At the r²SCAN level, tetragonal magnesium cadmium zinc telluride MgCdZn2Te4 (space group I-42m, tetragonal) shows a mean atomic volume of 31.4 A^3/atom.

According to r2SCAN+rVV10, tetragonal Sc5SiTe4 (space group I4/m, tetragonal) (remark: the magnetic order is undecided) has a maximum atomic magnetic moment μ_max of 0.10 μB, a μ_0M_s of 0.03 T, a magnitude of the spin polarisation P at the Fermi energy of 6 % and a ferromagnetic stabilization energy relative to the lowest competing magnetic order of 3 meV per magnetic atom.

At the r2SCAN, against HSE06's band edges level, a Cu interstitial defect in monoclinic cadmium zinc oxide Cd5ZnO6 (space group C2/m, monoclinic) shows a depth of the deepest CTL from the closest band edge of 0.17 eV.

According to r2SCAN+rVV10, monoclinic In31ZrTe16S32 (space group Cm, monoclinic) has a formation enthalpy of -0.63 eV per atom.

According to r²SCAN, Hf6Nb30C36O (space group Cm) (no spin) has a mean atomic volume of 11.4 A^3/atom.

According to r²SCAN, tetragonal strontium sulfide SrS3 (100) (space group P-421m, tetragonal) has a surface energy σ of 0.42 J/m2.

At the r2SCAN+rVV10 level, tetragonal Mg2Cd2Te3Se (201) (space group P-4m2, tetragonal) shows a surface energy σ of 0.52 J/m2.

According to r²SCAN, Ti2CrRh (space group P4/mmm) has a mean atomic volume of 14.4 A^3/atom.

At the r2SCANh level, orthorhombic K2Ag2GeS4 (space group Fddd, orthorhombic) shows a formation enthalpy of -0.83 eV per atom.

At the r2SCAN+rVV10, over all directions level, orthorhombic InSbSe (space group Pnma, orthorhombic) shows a conduction-band effective mass of 0.17 m₀.

According to r2SCAN+rVV10, Sn2Sb2Te4S (space group P-3m1) has a mean atomic volume of 31.1 A^3/atom.

At the HSE level, Cu2ZnGeTe3S (space group P1) shows a computed direct band gap of 0.94 eV and a computed fundamental gap including spin–orbit effects of 0.59 eV.

At the GGA-PBEsol level, rock-salt CrC (100) shows a surface energy σ of 1.18 J/m2.

According to r²SCAN, BaZr5O11 (space group P21/c) has a modulus of rigidity of 52 GPa and a Young's modulus of elasticity of 134 GPa.

At the r²SCAN level, tetragonal gadolinium zirconium phosphide GdZrP (space group I4/mmm, tetragonal) shows a computed band gap E_g of 0.00 eV.

At the HSE06, on the structure from r2SCAN level, orthorhombic YCrO3 shows a high-frequency dielectric constant ε_∞ of 4.59.

According to r2SCANh, monoclinic Ag4Ga3Rh(SO4)8 (space group C2/m, monoclinic) has a density ρ of 4.25 g/cc and a formation energy ΔE_cp relative to the most competing phases of 1 meV per atom.

At the r2SCAN's bands fitted to HSE06's (with spin-orbit coupling) level, tetragonal Ag3AsSe4 (space group I-42m, tetragonal) (temperature: 300, bands: hse06, doping: 20) shows a HSE06+SOC band gap of the bands used (negative for band overlap) of 0.56 eV.

At the r2SCAN+rVV10 level, monoclinic Sc2Si2O7 (space group P21/m, monoclinic) shows a bulk modulus B_0 of 132 GPa.

At the r2SCAN+rVV10 level, triclinic Rb2MoAs2O9 (space group P-1, triclinic) shows a magnetic moment per atom of 0.00 Bohr magnetons per atom.

At the r²SCAN level, the (001) surface of scheelite-type LuVO4 (space group I41/a) (remark: on (001), nearest to Lu and O) shows a r2SCAN H2* dissociation barrier of 1.29 eV, a dissociative adsorption barrier of gas-phase H2 (r2SCAN) of 1.145 eV and an E_TS(H2 dissociation, r²SCAN) of 1.15 eV.

According to a hydrogen-like model (on r2SCAN's band mass), P on Ge's site in CdIn2GeN4 (space group I-42m) (remark: a hydrogen-like estimate) has a HSE06 donor charge transition level below the conduction band minimum of 0.01 eV and a HSE06 ionization energy of the deepest defect level, measured from the nearer band edge of 0.01 eV.

At the HSE level, PbZn16Si7O40 (space group Cm) shows a computed band gap E_g of 3.13 eV.

At the r2SCAN+D4 level, a neutral Se monovacancy in orthorhombic BiSbSe3 shows a ΔM_tot per vacancy of 0.00 μB.